First-principles data

Within HSE06-D3(BJ)//r²SCAN+rVV10, the reaction C3H9OSi* + H* → C3H10OSi at a full inhibitor layer of hexamethyldisilazane (bound by SiMe3(NHSiMe3) + H* → SiC3H9* + SiC3H11N; 0.7 per nm²) on methyl-terminated amorphous SiO2 with residual OH (2.8 Si-CH3 and 1.4 OH per nm²), a model of SiOCH (lateral cell area: 1.45 nm²) (remark: r2SCAN+rVV10 missed its lab check on layers' densities and losses; from a constrained structure, not a true saddle; one patch of a glass that a learned potential made; the products lie above the transition state; the saddle may be that of another motion; the slab may have a lower form) is found to have an activation energy (E_act) of 5.80 eV.
Within r²SCAN+rVV10, the etch step (*N)2(*NH)SiBr + HF(g) + H2O(g) → (*N)2SiBrF···*NH2 + H2O(g) (HF adding across the Si-N back bond (to *NH), with H2O as the proton's relay) on β-Si3N4(0001) with 6.0 NH2 and 6.0 NH per nm² (1.50 nm² cell) (remark: this method missed its lab check on barriers) is found to have an activation barrier relative to the adsorbed reactants of 1.64 eV and a barrier height relative to the separated reactants of 0.38 eV.